r²SCAN predicts that Cu2MgSiSeS3 [Cm] has a stiffness matrix element C44 of 42.7 GPa, a stiffness matrix element C55 of 41.2 GPa, a stiffness matrix element C66 of 19.6 GPa, a stiffness matrix element C15 of -0.4 GPa, a stiffness matrix element C25 of -0.5 GPa and a stiffness matrix element C35 of 0.0 GPa.
r²SCAN gives triclinic V6Ga2Al [#2] a stiffness matrix element C11 of 285 GPa, a stiffness matrix element C12 of 110 GPa, a stiffness matrix element C13 of 105 GPa, a stiffness matrix element C22 of 267 GPa, a stiffness matrix element C23 of 121 GPa and a stiffness matrix element C33 of 302 GPa.
r²SCAN predicts that monoclinic Zn2RhF8 [#12] has a stiffness matrix element C44 of 22.0 GPa, a stiffness matrix element C55 of 17.2 GPa, a stiffness matrix element C66 of 18.8 GPa, a stiffness matrix element C15 of 10.2 GPa, a stiffness matrix element C25 of -1.5 GPa and a stiffness matrix element C35 of -1.4 GPa.
r²SCAN gives MgPd2In3 [Cmcm] a stiffness matrix element C44 of 46.3 GPa, a stiffness matrix element C55 of 25.4 GPa and a stiffness matrix element C66 of 52.2 GPa.
r2SCAN+rVV10 gives triclinic C13H11NO5 [#2] a stiffness matrix element C45 of 1.5 GPa, a stiffness matrix element C46 of 1.5 GPa and a stiffness matrix element C56 of 1.0 GPa.
r2SCAN+rVV10 predicts that CaBi2O4 [C2/m] has a stiffness matrix element C46 of 8.9 GPa.
r2SCAN+U gives triclinic MnIn2CrO6 [#1] a stiffness matrix element C24 of 17.1 GPa, a stiffness matrix element C25 of -9.3 GPa, a stiffness matrix element C26 of 0.1 GPa, a stiffness matrix element C34 of 13.8 GPa, a stiffness matrix element C35 of -5.7 GPa and a stiffness matrix element C36 of 0.8 GPa.
r²SCAN predicts that monoclinic Mn3Pt7 [#12] has a stiffness matrix element C44 of 109 GPa, a stiffness matrix element C55 of 68.3 GPa, a stiffness matrix element C66 of 115 GPa, a stiffness matrix element C15 of 17.4 GPa, a stiffness matrix element C25 of 2.0 GPa and a stiffness matrix element C35 of -18.5 GPa.